{"formula": "tetragonal AmSi2 (americium disilicide)", "sg": "I4_1/amd", "xc": "r²SCAN", "formation energy [eV/atom]": -0.57}
{"formula": "YMg11Al", "sg": "C2/m", "xc": "r²SCAN", "mean Bader charge on yttrium atoms [e]": 1.34, "mean Bader charge on magnesium atoms [e]": 0.80, "mean Bader charge on aluminum atoms [e]": -5.32}
{"formula": "tetragonal YScMg6", "sg": "P4/mmm", "xc": "r²SCAN", "wavelength at the reflectance minimum [nm]": 430, "reflectance at the dip [%]": 54}
{"formula": "K2Cu3(SeO3)4", "sg": "P-1", "xc": "r2SCAN shifted to the HSE06 gap", "index of refraction at 6° to the b-axis for a wavelength of 589 nm": 1.78, "refractive index at 589 nm nearly normal to the ab plane": 1.89, "principal refractive index at 589 nm (12° from a)": 1.95}